MnPS₃ [C2/m], atomically thin sheet, 1 layer / MACE-MPA-0 (machine-learned potential) (remark: not the ground state; doubtful: it includes the strain energy of another functional's geometry) / formation energy from the elements -0.4 eV/atom
(001)-oriented CaMgSi surface [Pnma], 4.1 Å film / LDA / CBM depth below vacuum 2.4 eV
(001)-oriented simple cubic Ge surface [Pm3̄m], 16.3 Å film / PBE / shortest nearest-neighbor distance 2.623 angstrom
Hf₃TiC₂N₂ [P4mm] / PBEsol / density of states within about 0.2 eV of the Fermi energy 0.247 states/eV per atom
pyrite-type SiP₂ [Pa3̄], neutral point defect Va_Si, 24-atom cell / PBEsol / density of states within about 0.4 eV of the Fermi energy 0.313 states/eV per atom
(112̄0)-oriented Cd₂HgS₂Se surface [P3m1], 6.4 Å film / PBE / theoretical Eg^dir 1.323 eV
(001)-oriented Ta₃Ge₂Si₄ surface [C2], 6.7 Å film / r2SCAN+rVV10 / density of states within about 0.2 eV of the Fermi energy 0.748 states/eV per atom
LiNiO2 [I41/amd], (001) surface, 6.2 Å film / r²SCAN / density of states within about 0.2 eV of the Fermi energy 0.493 states/eV per atom